First-principles data

optB88-vdW predicts that SnGeSSe [R3m, rhombohedral] (+3% biaxial strain in the (0001) plane) has an energy relative to the unstrained cell of 10.74 meV/atom and a mean in-plane stress, positive in tension of 2.333 GPa. GGA-PBEsol predicts that GaInScN₃ [P3m1, trigonal] (+2.25% biaxial strain in the (0001) plane, other dimensions held) has an energy relative to the unstrained cell of 16.21 meV/atom. rigid-ion Morse (force field) gives layered α-AlLiO₂ (-4.5% uniaxial strain along [0001], other dimensions held) an energy relative to the unstrained cell of 15.12 meV/atom and a uniaxial stress, positive in tension of -14.18 GPa. Stillinger-Weber (force field) predicts that zinc blende ZnS (-1.5% biaxial strain in the (001) plane) has an energy relative to the unstrained cell of 2.748 meV/atom and a mean in-plane stress, positive in tension of -1.600 GPa.